r2SCAN+U gives trigonal Sr3Mn2MoO9 (space group P-3m1, No. 164) an average Bader charge of Sr of 1.64 e, an average Bader charge of Mn of 1.81 e, an average Bader charge of Mo of 2.89 e and an average Bader charge of O of -1.27 e.